Computed values

| Formula | Symmetry | Case | Theory | Remark | Result |
|---|---|---|---|---|---|
| Pd1 Si1 Zr1 | Pnma | holes | r²SCAN + SOC | The undoped crystal's own electrons and holes change the coefficient by 10 μV/K or more up to 10²¹ per cm³ at 300 K, up to 10²¹ at 600 K and up to 10²¹ at 900 K, and the second set's often at heavier doping and lower temperature too. Those values, of which some even have their sign reversed, hang on the overlap, and on giving electrons and holes the same relaxation time. HSE06 gives these bands no gap | Seebeck coefficient S at T = 300 K and doping concentration 1e+18 cm⁻³ -13 μV/K; Seebeck coefficient S at T = 300 K and doping concentration 1e+19 cm⁻³ -11 μV/K; Seebeck coefficient S at T = 300 K and doping concentration 1e+20 cm⁻³ 4 μV/K; Seebeck coefficient S at T = 300 K and doping concentration 1e+21 cm⁻³ 55 μV/K |
| Ca3 P4 Si2 | P2_1/c | - | r2SCAN meta-GGA | - | rms displacement u_rms of P along [100] at T = 298 K 0.083 angstrom; rms displacement of P along the b axis at 298 K 0.087 angstrom; root-mean-square displacement of phosphorus along the c axis at 298 K 0.084 angstrom |
| Co1 La1 O6 Te1 | P312 | - | r²SCAN+U | - | ε_inf 4.28; ionic contribution to the dielectric constant 9.17; index of refraction 2.07; birefringence Δn 0.153; below-bandgap Fresnel reflectance 0.121; electronic polarizability 14.5 Å³ per formula unit |
| Ba1 Mg1 Sb2 Sn1 | Cmc2_1 | for T = 300 K | r²SCAN+rVV10 | - | size of cubic forces relative to harmonic forces in per cent for classical thermal motion 24; four-phonon share of heat-carrying phonon scattering in per cent 8; wave-like tunneling share of κL in percent 8 |
| Ba3 Hf2 O7 | I4/mmm | - | r2SCAN meta-GGA | - | dω/dP of the highest-frequency phonon 7.0 cm-1/GPa; mode Grüneisen parameter of the highest-frequency phonon 1.39; smallest Gruneisen parameter of phonon modes at 50 cm-1 and above -0.11; bulk modulus 134 GPa |
| As1 Ba1 Bi1 O5 | P-1 | for T = 600 K | r2SCAN meta-GGA | - | κL ∥ a (within one 100 nm grain) 1.1 W/m·K; intragranular κ_lat along the b axis (grain size 100 nm) 1.3 W/m·K; κL along c in a single 100 nm grain 0.96 W/m·K |
| Zn3GaB6PO12 | R3m | electrons | HSE06 + SOC | - | Seebeck coefficient S at T = 900 K and doping concentration 1e+18 cm⁻³ -585 μV/K; Seebeck coefficient S at T = 900 K and doping concentration 1e+19 cm⁻³ -388 μV/K; Seebeck coefficient S at T = 900 K and doping concentration 1e+20 cm⁻³ -204 μV/K; Seebeck coefficient S at T = 900 K and doping concentration 1e+21 cm⁻³ -89 μV/K |
| F2 O1 Sn2 | C2/m | holes | HSE06 + SOC | - | Seebeck coefficient S at T = 900 K and doping concentration 1e+18 cm⁻³ 734 μV/K; Seebeck coefficient S at T = 900 K and doping concentration 1e+19 cm⁻³ 535 μV/K; Seebeck coefficient S at T = 900 K and doping concentration 1e+20 cm⁻³ 338 μV/K; Seebeck coefficient S at T = 900 K and doping concentration 1e+21 cm⁻³ 148 μV/K |
| Cd1 Cu2 S3 Se1 Si1 | Cm | - | r2SCAN meta-GGA | - | mean longitudinal optical phonon energy 30 meV |
| Cl2 La1 O2 U1 | P4mm | for T = 300 K | r²SCAN+U | - | median heat-carrier MFP 8.9 nm; median vg of heat-carrying phonons 2.2 km/s; median lifetime of heat-carrying phonons 4.8 ps |
| wurtzite-derived Mg2SbN3 | - | conduction-band electrons | r²SCAN + SOC | - | maximum S²σ/τ at 300 K 2.0 ×10¹⁰ W/(m K² s); maximum S²σ/τ at 600 K 5.4 ×10¹⁰ W/(m K² s); maximum S²σ/τ at 900 K 9.6 ×10¹⁰ W/(m K² s) |
| Mg1 S1 Se1 Zn1 | P3m1 | conduction-band electrons | HSE06 + SOC | - | Seebeck coefficient S at T = 300 K and doping concentration 1e+18 cm⁻³ -292 μV/K; Seebeck coefficient S at T = 300 K and doping concentration 1e+19 cm⁻³ -120 μV/K; Seebeck coefficient S at T = 300 K and doping concentration 1e+20 cm⁻³ -31 μV/K |
| La2 Sr1 Te4 | I-42d | - | r²SCAN and r²SCAN+rVV10 | - | highest LO frequency of the IR-active modes 166 cm⁻¹ |
| huntite-type YGa3(BO3)4 | R32 | - | r2SCAN meta-GGA | - | average volume per atom 9.6 Å³ per atom |
| S1 Si1 | Cmc2_1 | - | HSE06 + SOC | - | thermopower S (undoped, a direction, 600 K) -555 μV/K; thermopower S (undoped, a direction, 900 K) -375 μV/K; undoped b-axis Seebeck coefficient at 600 K 589 μV/K; undoped b-axis Seebeck coefficient at 900 K 465 μV/K; intrinsic Scc(600 K) -150 μV/K; intrinsic Scc(900 K) -129 μV/K |
| Au1 Cu1 F4 | P-1 | for T = 300 K | r2SCAN meta-GGA | - | κL ∥ a (within one 100 nm grain) 0.81 W/m·K; intragranular κ_lat along the b axis (grain size 100 nm) 1.2 W/m·K; κL along c in a single 100 nm grain 1.8 W/m·K |